First-principles data

According to HSE06, Se at a substitutional site next to Pt at a substitutional site in diamond cubic silicon (charge 0, spin 1, about C3v symmetry, nucleus: Si with 4 Si at 2.36 Å, 5.94 Å from the atom with the most spin, mean of 6 alike) (remark: the ground state is unsure; sensitive to the k-mesh; rough, as it's sensitive to the k-mesh; the isotropic part lacks core polarization) has a ²⁹Si Fermi contact term of -18.8 MHz and an anisotropic ²⁹Si hyperfine constant b (A∥ = a + 2b) of -2.18 MHz.